First-principles data

Compound  Symmetry  Case  Functional  κ$_{L}$ along c at 300 K (r2SCAN+U, phonon BTE) [W/m·K]
silver gallium tungsten oxide Ag$_{3}$Ga$_{3}$W$_{2}$O$_{12}$  Ia$\bar{3}$d, cubic  temperature: 300  r2SCAN+U  1.64